First-principles data

DFT (PBEsol) run on GeSiO4 [I-4] finished: calculated Eg = 4.76 eV
vdW-DF-cx run on gamma-TiAl [P4/mmm], at 5 gigapascals finished: ρλ perpendicular to the c-axis = 7.741 10⁻¹⁶ Ω m², bulk resistivity × MFP, c direction = 10.03 10⁻¹⁶ Ω m²